Computed values

Compound & Symmetry & Case & Method & Remark & Result \\
\hline
Fe$_{2}$Co & C2/m, no. 12 & - & PBEsol+DMFT & - & long-time d-shell moment in the paramagnet (maximum over sites) 1.979 μ_B; instantaneous d-shell moment (maximum over sites) 2.440 μ_B \\
ZrCoZn & Cmcm, no. 63 & +0.8% [001] uniaxial strain & PBEsol+DMFT & - & long-time d-shell moment in the paramagnet (maximum over sites) 0.110 μ_B; instantaneous d-shell moment (maximum over sites) 1.410 μ_B; quasiparticle mass renormalisation 1.172 \\
CuAgMnSiTe$_{4}$ & I$\bar{4}$, no. 82 & same cell size and shape as CuAgHgSiTe$_{4}$ & PBEsol+DMFT & - & long-time d-shell moment in the paramagnet (maximum over sites) 4.842 μ_B; instantaneous d-shell moment (maximum over sites) 4.859 μ_B \\
IrRh$_{5}$Co$_{4}$ & Cmmm, no. 65 & - & PBEsol+DMFT & not the ground state & long-time d-shell moment in the paramagnet (maximum over sites) 0.646 μ_B; instantaneous d-shell moment (maximum over sites) 1.631 μ_B; quasiparticle mass renormalisation 1.698 \\
TiAuIn2 & P4/mmm & -3.6% uniaxial strain along [001], other dimensions held & PBEsol+DMFT & - & long-time d-shell moment in the paramagnet (maximum over sites) 0.244 μ_B; instantaneous d-shell moment (maximum over sites) 1.709 μ_B; quasiparticle mass renormalisation 1.217 \\
NiWO4 & P2/c & +1% biaxial strain in the (001) plane & PBEsol+DMFT & not the ground state & long-time d-shell moment in the paramagnet (maximum over sites) 1.859 μ_B; instantaneous d-shell moment (maximum over sites) 1.901 μ_B \\
Heusler MnCo$_{2}$Sn & - & under biaxial strain of +3% in the (001) plane & PBEsol+DMFT & - & long-time d-shell moment in the paramagnet (maximum over sites) 3.588 μ_B; instantaneous d-shell moment (maximum over sites) 3.732 μ_B \\
VTaCSe2 & P3m1 & +1.5% biaxial strain in the (11-20) plane, other dimensions held & PBEsol+DMFT & - & long-time d-shell moment in the paramagnet (maximum over sites) 0.082 μ_B; instantaneous d-shell moment (maximum over sites) 1.789 μ_B; quasiparticle mass renormalisation 1.131 \\
Nb$_{2}$Ta$_{2}$CN$_{2}$ & Imm2, no. 44 & - & PBEsol+DMFT & - & long-time d-shell moment in the paramagnet (maximum over sites) 0.107 μ_B; instantaneous d-shell moment (maximum over sites) 1.671 μ_B; quasiparticle mass renormalisation 1.051 \\
Ta$_{2}$TiVN$_{4}$ & P4mm, no. 99 & - & PBEsol+DMFT & - & long-time d-shell moment in the paramagnet (maximum over sites) 0.868 μ_B; instantaneous d-shell moment (maximum over sites) 1.924 μ_B; quasiparticle mass renormalisation 1.650 \\
TaNbWSi$_{6}$ & P2, no. 3 & - & PBEsol+DMFT & - & long-time d-shell moment in the paramagnet (maximum over sites) 0.073 μ_B; instantaneous d-shell moment (maximum over sites) 1.706 μ_B; quasiparticle mass renormalisation 1.023 \\
TiAgCo$_{4}$ & F$\bar{4}$3m, no. 216 & - & PBEsol+DMFT & - & long-time d-shell moment in the paramagnet (maximum over sites) 0.600 μ_B; instantaneous d-shell moment (maximum over sites) 1.636 μ_B; quasiparticle mass renormalisation 2.024 \\
CoPtF$_{6}$ & R$\bar{3}$, no. 148 & under biaxial strain of +1.6% in the (10$\bar{1}$0) plane & PBEsol+DMFT & - & long-time d-shell moment in the paramagnet (maximum over sites) 2.926 μ_B; instantaneous d-shell moment (maximum over sites) 2.942 μ_B \\
NiTe$_{2}$ & Pa$\bar{3}$, no. 205 & - & PBEsol+DMFT & - & long-time d-shell moment in the paramagnet (maximum over sites) 0.113 μ_B; instantaneous d-shell moment (maximum over sites) 1.007 μ_B; quasiparticle mass renormalisation 1.242 \\
MnV3P2 & I4mm & - & PBEsol+DMFT & - & long-time d-shell moment in the paramagnet (maximum over sites) 2.696 μ_B; instantaneous d-shell moment (maximum over sites) 3.065 μ_B \\
B2 MnPd & Pm$\bar{3}$m, no. 221 & (110)-plane biaxial strain: +2%, cell clamped out of plane & PBEsol+DMFT & not the ground state & long-time d-shell moment in the paramagnet (maximum over sites) 4.018 μ_B; instantaneous d-shell moment (maximum over sites) 4.089 μ_B \\
RuPt & P4/mmm, no. 123 & - & PBEsol+DMFT & - & long-time d-shell moment in the paramagnet (maximum over sites) 0.251 μ_B; instantaneous d-shell moment (maximum over sites) 1.617 μ_B; quasiparticle mass renormalisation 1.200 \\
Zr$_{4}$CuPdAs$_{6}$ & I$\bar{4}$2m, no. 121 & - & PBEsol+DMFT & - & long-time d-shell moment in the paramagnet (maximum over sites) 0.025 μ_B; instantaneous d-shell moment (maximum over sites) 0.812 μ_B; quasiparticle mass renormalisation 1.005 \\
CaCo$_{3}$B & Pm$\bar{3}$m, no. 221 & - & PBEsol+DMFT & - & long-time d-shell moment in the paramagnet (maximum over sites) 0.675 μ_B; instantaneous d-shell moment (maximum over sites) 1.483 μ_B; quasiparticle mass renormalisation 2.571 \\
Ta$_{2}$NbGe$_{6}$ & C222, no. 21 & - & PBEsol+DMFT & - & long-time d-shell moment in the paramagnet (maximum over sites) 0.046 μ_B; instantaneous d-shell moment (maximum over sites) 1.726 μ_B; quasiparticle mass renormalisation 1.026 \\
TiTaRuAl$_{5}$ & P4/mmm, no. 123 & - & PBEsol+DMFT & - & long-time d-shell moment in the paramagnet (maximum over sites) 0.197 μ_B; instantaneous d-shell moment (maximum over sites) 1.617 μ_B; quasiparticle mass renormalisation 1.116 \\
V$_{4}$Au & I4/m, no. 87 & same cell size and shape as Ta$_{4}$Au & PBEsol+DMFT & - & long-time d-shell moment in the paramagnet (maximum over sites) 0.691 μ_B; instantaneous d-shell moment (maximum over sites) 2.148 μ_B; quasiparticle mass renormalisation 1.731 \\
Co2WSi3 & P-4m2 & - & PBEsol+DMFT & - & long-time d-shell moment in the paramagnet (maximum over sites) 0.000 μ_B; instantaneous d-shell moment (maximum over sites) 1.351 μ_B \\
CuMn$_{2}$InS$_{4}$ & I$\bar{4}$2m, no. 121 & - & PBEsol+DMFT & - & long-time d-shell moment in the paramagnet (maximum over sites) 4.778 μ_B; instantaneous d-shell moment (maximum over sites) 4.801 μ_B \\